## Pb3CdSnTe5 in R3m, +0.8% biaxial strain in the (0001) plane
LDA results
calculated VBM–CBM gap: 0.4 eV

## Rb3SbF6 in R3, +1% biaxial strain in the (0001) plane
HSE06 results
calculated VBM–CBM gap: 5.7 eV